DFT results

formula & symmetry & system & functional & remark & result \\
\hline
NbRu2Al3 & P4/mmm & sheared by +2.25% between the [001] and [100] axes & WC & - & electronic density of states near the Fermi level (within about 0.2 eV) 0.741 states/eV per atom; energy difference ΔE with respect to the unstrained lattice 2.748 meV per atom; τ 2.733 GPa \\
CaBi2SnO6 & R3 & - & SevenNet-l3i5 (machine-learned potential) & - & atomic volume 15 Å3/atom \\
CrAu3 & P6_3/mmc & parallel spins & DFT-PBEsol & - & computed band gap Eg 0.0 eV \\
Na2Se5 & C2/m & +1.5% shear strain between [001] and [010] & GW (G0W0 from HSE06) & - & computed band gap Eg 1.5 eV \\
VWSi2C4 & P3m1 & in the unit cell of NbWSi2C4 & DFT-HSE06 & - & electronic density of states near the Fermi level (within about 0.2 eV) 0.232 states/eV per atom \\
beryllium peroxide (BeO2) & Pa-3 & - & DFT-HSE06 & - & computed min. direct gap 7.093 eV \\
MnTeS2 & R-3m & biaxially strained by +1% in the (0001) plane & DFT (LDA) & doubtful & MAE per atom (> 0 for easy axis) -0.180 meV per atom \\
RhNi7 & Fm-3m & - & GAM & - & atomic volume 12 Å3/atom \\